Calculated properties

With r²SCAN with the gap of HSE06, with independent particles, we obtain for KBaPb2Hf2TiTaS12 (P1) a film's extinction coefficient k at 248 nm of 1.71 and a film's refractive index n at 248 nm of 2.08.